compound; symmetry; system; theory; remark; result
O vacancy near the interface of amorphous Al2O3 on cubic bixbyite In2O3(001); -; at a depth of 3.1 Å in amorphous Al2O3 from interface 2, 3-fold coordinated by Al; TASK; "one site in one model; a metastable level in HSE06; the same calculation in HSE06 missed its lab check"; transition level above valence band of bixbyite In2O3 (+1/0) 2.66 eV
AlN (aluminum nitride); -; O-Ge pair (O_N–Ge_Al), Q = +1, S = 1/2, point group ~Cs; PBEsol on HSE06 geometries; this charge is never the stable one; "net spin on all the Al atoms 0.09 electrons; net spin on all the Ge atoms 0.40 electrons; net spin on all the N atoms 0.35 electrons; net spin on all the O atoms 0.17 electrons"
strontium and hafnium co-doped GaN, hexagonal BN-like polymorph with planarity enforced, 12.5% and 12.5% of cation sites respectively; -; stress-free, Ga36Sr6Hf6N48 SQS supercell, one configuration; HSE06 on r2SCAN+rVV10 geometries; not checked against measurements; "highest filled level relative to the wurtzite phase's (aligned at the anions) -0.16 eV; lowest empty level relative to the wurtzite phase's (aligned at the anions) -0.07 eV"
interstitial hydrogen in amorphous indium tungsten oxide (In:W = 5:1); -; sample #2, 165 atoms; DD-PBE0; "a learned potential made the glass; the activation energy is too high, to judge by measurements on In-Ga-Zn oxides"; long-range migration barrier from the deepest site (charge +1) 1.71 eV
bixbyite In2O3; Ia-3; Au on In's site, on the In site with 6 O neighbours at a mean 2.18 Å, net spin 0 μB at charge +2 and 1 μB at charge +1; HISS; one charge is never the lowest (negative U); "mass-weighted displacement ΔQ between the charge states (+2/+1) 2.33 amu^½ Å; largest displacement of an atom between the charge states (+2/+1) 0.28 Å"
a-In-Zn-O (cation ratio In:Zn = 2:1); -; O atom (of those within 4 Å) whose 1s level changes most at an O vacancy (charge 0); LAK with a full core hole on r2SCAN geometries; "such values missed their lab check; a learned potential made the glass; some sites may ionize in a larger cell; some sites aren't minima in HSE06; some sites include a lasting rearrangement of the glass"; "onset of the O K-edge absorption (where the cross-section reaches 0.25 Mb, with 1 eV broadening, calibrated to ZnO's measured peak, mean over the 5 sites where it's bonded to 4 In) 531.03 eV; centroid of the O K-edge absorption (over 528 to 548 eV, with 1 eV broadening, calibrated to ZnO's measured peak, mean over 23 sites) 538.10 eV; centroid of the O K-edge absorption (over 528 to 548 eV, with 1 eV broadening, calibrated to ZnO's measured peak, lowest of 23 sites) 537.82 eV; centroid of the O K-edge absorption (over 528 to 548 eV, with 1 eV broadening, calibrated to ZnO's measured peak, highest of 23 sites) 538.60 eV; scatter (1σ) of the centroid of the O K-edge absorption (over 23 sites) 0.18 eV; centroid of the O K-edge absorption (over 528 to 548 eV, with 1 eV broadening, calibrated to ZnO's measured peak, mean over the 7 sites where it's bonded to 3 In) 538.10 eV"
siloxane-bridged bare (0001) termination of α-quartz SiO2; -; C atom (bonded to H, O and 2 C) of intact adsorbed AlMe2(OiPr), at a coverage of 0.70/nm²; PBEsol ΔSCF on r2SCAN+rVV10 geometries; its lab check passed, but had no case like this; core-level C 1s binding energy (from the vacuum level of the adsorbate-free surface, calibrated to one measured line) 292.24 eV
beta-Ga2O3; -; Zn-Cl pair (Zn_Ga–Cl_O), charge +1, spin 1/2, on the Ga site with 4 O at a mean 1.84 Å and the O site with 3 Ga at a mean 1.91 Å, about C1 symmetry, nucleus: O with 3 Ga at 1.88 to 2.08 Å, 2.34 Å from the atom with the most spin; r2SCAN on HSE06 geometries; in a test radical the isotropic part was over 25% off the all-electron value; "isotropic ¹⁷O hyperfine coupling a -67.3 MHz; axial ¹⁷O hyperfine coupling b (A∥ = a + 2b) -52.6 MHz"
LaCl3(10-10); -; reaction La(tfac)* + Cl* + Htfac(g) → La(tfac)2* + HCl(g) (tfac = trifluoroacetylacetonate) at a top La atom (originally bonded to 8 Cl), in-plane supercell area: 1.96 nm2; RPBE//r2SCAN+rVV10; not checked against measurements; reaction energy of the ligand's uptake 0.80 eV
hydroxyl-covered anatase TiO2(001) with a terminal OH density of 4.7 × 10¹⁴ cm⁻²; -; Cl atom (bonded to Si, and to Ti of the surface) of intact adsorbed SiH2Cl2, at a coverage of 0.78/nm²; PBEsol ΔSCF on r2SCAN+rVV10 geometries; "its lab check passed, but had no case like this; the real surface's full reconstruction is left out; partly dissociated, with a bond stretched by over 18%"; core-level Cl 2p3/2 binding energy (from the vacuum level of the adsorbate-free surface, calibrated to one measured line) 204.15 eV
transition state of the gas-phase ligand exchange Ir(CH2CHCHCH2)Cp + Al(CH3)3 → Ir(CH2CHCHCH2)(CH3) + Al(CH3)2Cp; -; spin multiplicity 1, reaction step 1/2; ωB97X-D3(BJ); -; "magnitude of the imaginary frequency 138 cm-1; Ir-Al distance (additional bond between the two reactants) 2.89 Å; Ir-Al Mayer bond order (additional bond between the two reactants) 0.17; total Hirshfeld charge on the first reactant's atoms 0.23 e"
hydroxylated monoclinic HfO2(-111), with 2.3 terminal OH and 2.3 bridging OH per nm²; -; "C atom (in C4FeO4; bonded to O and Fe; one of 4 alike) of the adsorbed product of the step Fe(CO)5 → Fe(CO)4* + CO, coverage 0.76 per nm²"; r2SCAN on r2SCAN+rVV10 geometries; the product may have lower forms; "Bader charge of C (ground state) 0.86 e; range of the initial-state C 1s shifts over the like atoms (highest less lowest) 0.38 eV"
Ga(CH3)(OH)2 + H2O → Ga(OH)3 + CH4 TS (protolysis, gas phase); -; on the singlet potential energy surface; ωB97X-D3(BJ); -; "magnitude of the imaginary frequency 1421 cm-1; Ga-H distance (additional bond between the two reactants) 1.85 Å; Ga-H Mayer bond order (additional bond between the two reactants) 0.13; total Hirshfeld charge on the first reactant's atoms 0.03 e"
TiSi (titanium silicide); Pnma; (001) facet, FeB-type structure, axes b < c < a, 20.0 Å slab, relaxed in the 1×1 cell, cut between atomic planes 1.28 Å apart, with Ti outermost on both sides, for the outermost Si atom; r²SCAN; -; "outward displacement from the bulk site 0.02 Å; lateral displacement from the bulk site 0.10 Å; Bader charge -1.33 e; shortest Si-Ti distance 2.479 Å"
non-crystalline In–Ga–Zn oxide with [In]:[Ga]:[Zn] = 5:1:6; -; 90 O atoms, sample 7, generated by quenching, no defect introduced; HSE06 on r2SCAN geometries; "such values missed their lab check; a learned potential made the glass"; "mean size of the quadrupole coupling C_Q of ¹⁷O (over all) 3.20 MHz; mean size of the quadrupole coupling C_Q of ¹⁷O (over the 20 bonded to 3 metals) 4.65 MHz; mean size of the quadrupole coupling C_Q of ¹⁷O (over the 69 bonded to 4 metals) 2.80 MHz"
an O vacancy with added 2 F near the interface of amorphous Al2O3 on β-Ga2O3(-201); -; 0.7 Å into the amorphous Al2O3 from interface 2; HSE06; "one site in one model; a lower structure may be missing; includes a wider rearrangement of the stack; not checked against measurements"; "binding energy (positive if bound) relative to 2 free F atoms (Fermi level at the VBM of β-Ga2O3) 4.50 eV; binding energy (positive if bound) relative to 2 free F atoms (Fermi level at mid-gap of β-Ga2O3) 7.71 eV"
bare Mo(110); -; gain peak (mostly the antisymmetric C-H stretch of CH3 bonded to Pt) in the infrared difference spectrum (after less before, reacting groups only, field normal to the surface, 20 cm-1 line width) of the step Pt(MeCp)Me3 → Pt(MeCp)Me2* + Me*, 1.1 nm² cell; r2SCAN+rVV10; "such values missed their lab check in r2SCAN+rVV10; other bonds also changed, which the equation doesn't show; the product may have lower forms"; harmonic wavenumber 3108 cm-1
heavily Sb-doped diamond (Fd-3m, doping concentration 1.4 × 10²¹ cm⁻³, 0.781% of C lattice sites); -; regularly spaced neutral dopants, constrained to the pristine r2SCAN cell, no SO coupling; HSE06 on r2SCAN geometries; this method missed its lab check; "optical effective mass (undoped host with as many electrons in rigid bands) 0.404 m_e; unscreened plasma energy (undoped host with as many electrons in rigid bands) 2.18 eV"
bare (0001) surface of α-Al2O3; -; band of the antisymmetric Mo-F stretch of F bonded to Mo (one mode per cell) at the reacting site after the step MoF6 → MoF5* + F*, slab model with a cell area of 1.4 nm²; r2SCAN+rVV10; "such values missed their lab check in r2SCAN+rVV10; the product may have lower forms; less sure, as it couples to atoms that were held"; harmonic wavenumber 632 cm-1
NbSi2; P6222; P migration by the interstitial mechanism, on the way P takes a site of Si and pushes that atom out, at the highest saddle for diffusion in three dimensions, P next to 4 Si and 4 Nb, host Si displaced off the lattice sites; r²SCAN; -; "shortest P-Si distance 2.21 Å; shortest P-Nb distance 2.51 Å; distance of P from the nearest ideal Si site (a vacated one) 1.48 Å"
unsupported (-111) nanosheet comprising 6 cationic layers of m-HfO2 (P21/c); -; clean film with 2 Y on the Hf sublattice and 1 O vacancy per cell (A = 44 Å²), Y in the center layers; PBEsol on r2SCAN+rVV10 geometries; not checked against measurements; "solution energy (taking up bixbyite Y2O3 and giving off monoclinic HfO2) 0.768 eV per Y; magnitude of the change on doping in the vacuum-level step 0.47 eV"
CH2CCC* dissociation into CHCCC* + H* on ScSi(010) (Sc/Si termination, c < a < b setting); -; -; r2SCAN+rVV10//rev-vdW-DF2; not checked against measurements; reaction energy (each species adsorbed separately) 0.42 eV
reaction AlCpCl* → Al(Cp)* + Cl* on Al-terminated NiAl(100); -; -; r2SCAN+rVV10//rev-vdW-DF2; "this method puts whole depositions too far uphill; an adsorbate's ring lies on the surface, and has nearly left its metal"; reaction energy (each species adsorbed separately) -0.11 eV
gas-phase abstraction Rh(MeCp)(chd) + NH2 → Rh(cyclo[CH2CHCHCHCHCH])(MeCp) + NH3; -; chd: 1,3-cyclohexadiene; r2SCAN-D4//ωB97X-D3(BJ); the same calculation in ωB97M-V missed its lab check on activation energies; activation enthalpy at 298 K (from separated reactants, doublet path) -10.0 kJ/mol
Ge; -; Si-N pair (Si_Ge–N_Ge), at the measured lattice, charge 0, spin 1/2, about Cs symmetry, nucleus: Ge with 4 Ge at 2.45 Å, 4.0 Å from the atom with the most spin; PBEsol on HSE06 geometries; the isotropic part lacks core polarization; "isotropic ⁷³Ge hyperfine coupling a -13.2 MHz; axial ⁷³Ge hyperfine coupling b (A∥ = a + 2b) -1.68 MHz"
one Ca atom on a substrate-free 1T-HfS2 single layer with an isolated S vacancy in the upper atomic plane of S; -; -; RPBE on r2SCAN+rVV10 geometries; the same calculation in r2SCAN+rVV10 missed its lab check; "energy relative to the free atom (at the transition state for passing through) 0.02 eV; energy relative to an adatom on the pristine sheet (at the transition state for passing through) 3.00 eV"
antipolar orthorhombic Pbca Hf0.5Zr0.5O2 with a lutetium cation fraction of 6.25% and a compensating oxygen-vacancy concentration of 1.56% of O sites; -; on a (001) polar-phase template at +2% epitaxial strain, in its own energetically favored orientation, one Hf15Zr15Lu2O63 quasirandom configuration; LDA; not checked against measurements; energy relative to the polar Pca21 film -24.7 meV per formula unit
amorphous In-Ga-Zn oxide (In:Ga:Zn = 1:2:1); -; "O atom (bonded to 2 Ga and 1 Zn; 2.42 Å from the defect) at interstitial H (charge -1; as a hydroxyl; nearest metals Zn at 2.3 Å, Zn at 2.4 Å, Ga at 2.6 Å, Zn at 2.8 Å and Ga at 3.1 Å)"; r²SCAN; "such values missed their lab check; a learned potential made the glass; metals trap two of the electrons, and in HSE06 such forms are almost never as stable as charge +1"; "quadrupole coupling C_Q of ¹⁷O 6.11 MHz; field-gradient asymmetry η 0.75"
second intermediate in the aqueous cleavage of the Si-N bond of Si(NH2)3-N(SiH3)2 (a cluster model of silicon nitride) by water (helped by acetic acid); -; "3 further explicit waters, etchant at 1 mol/L, associative path; at this point: adduct"; B3LYP-D4/C-PCM; -; "Si-N distance (bond to the leaving group) 1.777 Å; Si-O distance (new bond) 1.770 Å; angle between the new bond and the bond to the leaving group 98 degrees"
non-crystalline In–Ga–Zn oxide with [In]:[Ga]:[Zn] = 1:3:2; -; "Ga atom (bonded to 5 O; 3.58 Å from the defect) at an O vacancy holding one H (charge -1; as H on metal; the missing O was bonded to 2 Ga and 2 Zn; nearest metals Ga at 1.8 Å, Zn at 2.2 Å, Ga at 2.4 Å, Zn at 3.3 Å and Ga at 3.6 Å)"; r²SCAN; "not checked against measurements; a learned potential made the glass; metals trap two of the electrons, and in HSE06 such forms are almost never as stable as charge +1; without the cell's charged background, about 0.2 eV higher per unit of positive charge; with the core hole its sign may differ"; "initial-state Ga 1s binding-energy shift (relative to its element's mean in the defect-free film) 0.12 eV; initial-state Ga 1s binding-energy shift (relative to the same atom without the defect) 0.11 eV"
oxidative attack of aqueous H2O2, together with HCl, on the Ge–Si bond of the SiGe model cluster Ge(OH)3-SiH3; -; microsolvated by 3 additional waters, 1 M etchant with its components preassociated, oxidation via a stepwise route; ωB97M-V/SMD//B3LYP-D4; "this method missed its lab check; the change with temperature is unreliable; ωB97M-V's barriers for Ge and SiGe are far above those from measured etch rates"; "Gibbs energy barrier at 80 °C (largest rise from the reactants or any minimum reached first, even off the path) 93.5 kJ/mol; log10 of the Eyring rate per bond in s⁻¹ (80 °C, 1 mol/L of preassociated etchant) -1.0"
reaction Ir(MeCp)(cod)* → Ir(cod)* + (MeCp)* on Ir(111) precovered with 1.2 (MeCp) per nm²; -; 1.61 nm² cell, cod: 1,5-cyclooctadiene; harmonic transition-state theory on rev-vdW-DF2; "this method missed its lab check on clean surfaces' barriers; the path may rise further; any barrier to entering the layer is left out; only an estimate, as no saddle converged; may be too fast, as any rise to the separated fragments isn't counted"; log10 of the reaction probability per collision from the gas (300 °C, if the layer doesn't block it) -5.9